DFT results

Formula  Space group  Case  Method  Remark  Result
TS1 structure for attack of H3PO4 on Si(NH2)3-NHCH3 (a molecular model of SiCN) leading to Si–N cleavage in water  -  3 further explicit waters, etchant at 1 mol/L, associative path; at this point: Si-O forms and H transfer  B3LYP-D4/C-PCM  -  Si-N distance (bond to the leaving group) 1.886 Å; magnitude of the imaginary frequency 36 cm-1; Si-O distance (forming bond) 2.681 Å; angle between the forming bond and the bond to the leaving group 170 degrees
beta-Si3N4  P63/m  Pd on Si's site, net spin 2 μB at charge -2 and 1 μB at charge -3  HSE06  one vibration describes it poorly; such barriers missed their lab check, and real ones can be far lower  Marcus capture barrier (hole capture at charge -3) 1.64 eV
underdense amorphous InGaZnO4 of density 5.53 g/cm³  -  O atom (neighbours Ga at 1.85 Å (which has 4 O), Zn at 2.03 Å (3 O), In at 2.07 Å (5 O); 3.57 Å from the defect) at an O vacancy holding one H (charge +1; as H on metal; the missing O was bonded to 3 In and 1 Zn; nearest metals In at 1.8 Å, In at 2.5 Å, In at 2.8 Å, In at 2.9 Å and Zn at 3.0 Å)  r²SCAN  such values missed their lab check; a learned potential made the glass  quadrupole coupling C_Q of ¹⁷O 5.68 MHz; field-gradient asymmetry η 0.39
gaseous Cu(SiH3)(dmap)  -  dmap: 1-dimethylamino-2-propoxide  ωB97M-V//ωB97X-D3(BJ)  -  ground-state spin multiplicity 2